Computed values

crystal  system  theory  remark  surface energy (mean of both faces) [J/m2]  energy relative to the bulk monoclinic (P21/c) phase [meV per cation]
unsupported 10-cation-layer HfO<sub>2</sub> (110) slab cleaved from the monoclinic P21/c phase  adsorbate-free  one-shot HSE06 on r2SCAN+rVV10 orbitals and geometries  not checked against measurements  1.52  359.0